transition-state theory on ωB97M-V//r2SCAN+rVV10 gives the reaction Ge-H* + SiH2Cl2 → Ge-SiH2Cl* + HCl (ligand exchange on a hydrogen-ended surface) on H-passivated Ge(100)-(2×1), each dimer atom bonded to one H (1.28 nm² supercell) (remark: not checked against measurements) a log10 of the rate constant of crossing the barrier in s⁻¹ (from the adsorbed state, 300 °C) of -3.6 and a log10 of the rate constant of crossing the barrier in s⁻¹ (from the adsorbed state, 400 °C) of -1.2.

transition-state theory on rev-vdW-DF2//r2SCAN+rVV10 gives the reaction Et* → CH2=CH2* + H* (ligand's decomposition on a metal; following C2H6 → Et* + H) on bare Rh(111) (0.99 nm² cell) (remark: its electronic state is in doubt; r2SCAN+rVV10's magnetism here may be an artefact) a log10 of the rate constant of crossing the barrier in s⁻¹ (100 °C) of 9.1, a log10 of the rate constant of crossing the barrier in s⁻¹ (200 °C) of 9.9, a log10 of the rate constant of crossing the barrier in s⁻¹ (300 °C) of 10.4 and a log10 of the rate constant of crossing the barrier in s⁻¹ (400 °C) of 10.7.